Simulation summary

In3Ga2AsSb4 (space group R3m) by HISS+SOC → calculated direct gap E_g,dir 0.205 eV
CsKAuP (space group No. 11), at 2 gigapascals by PBEsol → calculated direct gap E_g,dir 0.721 eV
In3GaTe2Se2 (space group R3m), +1.5% shear strain between [1-100] and [11-20] by rVV10 (remark: doubtful: the gap is so narrow that the bands may be crossed or inverted) → calculated direct gap E_g,dir 0.167 eV
Cd4Zn2Se5Te (space group No. 156), at 2 gigapascals by r2SCAN+SOC (remark: doubtful: the gap is so narrow that the bands may be crossed or inverted) → calculated direct gap E_g,dir 0.091 eV
BaPb2I6 (space group No. 166) by rVV10 → calculated direct gap E_g,dir 2.017 eV
MgZrTiO5 (space group No. 36) by HISS → calculated direct gap E_g,dir 5.919 eV
AlBAs2 (space group R3m), -3% uniaxial strain along [1-100] by r2SCAN → calculated direct gap E_g,dir 0.769 eV
ordered Ga0.2Al0.8Sb0.4As0.6 (space group No. 160) by HSE06 → calculated direct gap E_g,dir 0.653 eV, directionally averaged hole effective mass (harmonic mean) 0.251 m_e